At the PBE0-D3(BJ) on r²SCAN+rVV10 geometries level, the reaction Si-O + H2S → Si-SH + H-O of one molecule with one Si-O bond in B/P co-doped amorphous silica (3 B and 2 P per 14 Si, Si$_{28}$B$_{6}$P$_{4}$O$_{75}$ supercell) (mean of representative bonds, n = 3) (remark: the same calculation in r2SCAN+rVV10 missed its lab check on reaction energies; the glass is a bond-switching model) shows an E(product) − E(empty glass) − E(free molecule) of 1.34 eV.

At the r²SCAN+rVV10 level, the etch step (*N)3SiF + H(g) → (*N)2SiHF + *N• (H• breaking the Si-N back bond, from the Si side) on amorphous Si3N4 with 4.3 F and 4.3 NH per nm² (at a site with one Si that starts bonded to F at 1.58, N at 1.73, N at 1.77 and N at 1.80 Å, whose 1.80 Å bond breaks, 1.16 nm² cell) (remark: not checked against measurements; its edge-sharing tetrahedra may be unusually reactive; one patch of a glass that a learned potential made; one site of one small amorphous model; the surface is metastable, as it has a lower form) shows an E$_{rxn}$ (product minus isolated reactants) of -0.61 eV.

At the rev-vdW-DF2 level, HCl(ad) → Cl(ad) + H(ad) on the Si-terminated NbSi$_{2}$(10$\bar{1}$2) slab pre-dosed with 13.7 F per nm² (A = 1.53 nm²) (remark: not checked against measurements; the surface itself rearranges; may include a further rebuilding of the surface) shows a Δ$_{r}$E for separately adsorbed species of -0.90 eV.

At the RPBE//rev-vdW-DF2 level, the reaction H2* → 2 H* on Mo(321) precovered with 10.8 O per nm² (1.11 nm² cell) (remark: not checked against measurements) shows a Δ$_{r}$E for separately adsorbed species of -0.99 eV.